DFT results

Crystal  System  Theory  Remark  Intrinsic activation energy of the surface step, from the adsorbed reactant [eV]
reaction Ru(Me-amd)2(CO)2* → Ru(CH3NC(CH3)NCH2)(Me-amd)(CO)2* + H* on Ru(0001) precovered with 5.7 NH per nm²  1.59 nm² cell, Me-amd: N,N'-dimethylacetamidinate  RPBE//rev-vdW-DF2  the reactant is unbound in this method, so this means little  0.53